We ran rev-vdW-DF2 on the band of the antisymmetric deformation of CH3 bonded to Si (6 modes per cell) at the reacting site after the step N-H* + SiMe3(NMe2) → N-SiMe3* + HNMe2 on α-cristobalite SiO2(101) with 4.9 NH2 per nm² (1.6 nm² cell) (remark: not checked against measurements; one of several forms of this termination; the product may have lower forms) and found that its infrared intensity per cell for polarization perpendicular to the surface is 3.7 km/mol.
We ran r2SCAN+rVV10 on the band of the scissor of SiH2 bonded to Ge and Si (mixed with the scissor of SiH2 bonded to Si; one mode per cell) at the reacting site after the step Si2H6(g) → Si2H5* + H* (at the two atoms of one dimer (bare Si and bare Ge)) on clean Si(001)-(2×1) surface (cell area 2.4 nm²) (remark: not checked against measurements; this method's intensities are noisy on Si and Ge, and weak ones by twofold or more; the product may have lower forms) and found that its infrared intensity per cell for polarization perpendicular to the surface is 53 km/mol.
When the band of the wag of NH2 bonded to Hf and Si (the 2nd highest in wavenumber of 3 such; one mode per cell) at the reacting site before the step N-HfCl3* + NH3 → N-HfCl2(NH2)* + HCl (earlier: HfCl4 binds at N-H and loses Cl as HCl) on NH₂/NH-terminated β-Si₃N₄(0001) (6.0 NH₂ nm⁻², 6.0 NH nm⁻²) (cell area 1.5 nm²) is calculated with rev-vdW-DF2 (remark: not checked against measurements), the infrared intensity per cell for polarization perpendicular to the surface is 22 km/mol.